Compound & Symmetry & System & Method & Remark & Electron effective mass [m0] \\
\hline
ordered W0.75Mo0.25S2 & Pmm2, No. 25 & (010) biaxial strain, ε = -0.8% & rev-vdW-DF2 & doubtful & 0.59 \\
GaO4SrY & I4mm, No. 107 & at 12 GPa & PBE & - & 0.56 \\
Be2SSeTe2Zn2 & P3m1, No. 156 & - & PBEsol & - & 0.25 \\
F14GeSiTl6 & Cmmm, No. 65 & at 3 GPa & PBEsol & - & 0.47 \\
S2Se4Sn3 & P3m1, No. 156 & - & PBE+D3 & - & 0.35 \\
B2CdI8 & P-3m1, No. 164 & - & PBE+D3(BJ) & - & 0.71 \\
Pb2HfSnO6 & Fm-3m & at 4.5 GPa & optB88-vdW & - & 0.28 \\
TiWO5 & I4mm & - & PBE & doubtful & 0.39 \\
BiMnS3 & C2/m & +0.75% biaxial strain in the (010) plane & LDA & - & 0.52 \\
Hf2O6PbSr & Pmm2, No. 25 & - & WC & - & 0.67 \\
Ga4Te3Se & P3m1 & +2% uniaxial strain along [0001] & r2SCAN & doubtful & 0.17 \\
MgO10Sn4Zn & Amm2, No. 38 & - & LDA & - & 0.24 \\
CdPb5S6 & Cmm2, No. 35 & - & rev-vdW-DF2 & doubtful: the gap is so narrow that the bands may be inverted & 0.24 \\
O3PbZr & Pnma, No. 62 & +1% [010] uniaxial strain & PBEsol & - & 0.41 \\
ordered Al0.5In0.5N & R-3m, No. 166 & - & TPSS & - & 0.17 \\
AlGa2In2P5 & C222, No. 21 & - & PBEsol & doubtful: it relaxed to a cell whose proportions differ from the given one's by over 8% & 0.13 \\